{"compound": "monoclinic AgBaF4", "space_group": "C2/c, no. 15", "method": "r2SCAN meta-GGA", "n(Ag 4d) per atom summed over filled states": 9.3, "occupied Ag 4d band centre relative to the VBM [eV]": -2.80, "n(Ba 5p) per atom summed over filled states": 5.9, "occupied Ba 5p band centre relative to the VBM [eV]": -10.37, "n(F 2p) per atom summed over filled states": 5.7, "occupied F 2p band centre relative to the VBM [eV]": -3.06}